Computed values

Crystal & Theory & Result \\
\hline
gas-phase ligand exchange between TaBr5 and GeH4 to form TaHBr4 and GeH3Br & ωB97X-D3(BJ) & interatomic distance R(Ta-H) of the newly created bond in the first product 1.72 Å; first-product Mayer bond order for the newly created Ta–H bond 0.95; Hirshfeld partial charge on the Ta atom of the first product 0.47 e; length of the new germanium–bromine bond in the second reaction product 2.30 Å; Mayer bond order of the new Ge-Br bond in the second product 1.01; Hirshfeld charge on Ge in the second product 0.30 e \\
gas-phase abstraction TaH3Cp2 + Cl → TaH2Cp2 + HCl & ωB97X-D3(BJ) & first reactant's reacting Ta–H bond length 1.77 Å; MBO(Ta–H) for the reacting bond in the first reactant 0.92; Hirshfeld partial charge on the Ta atom of the first reactant 0.25 e \\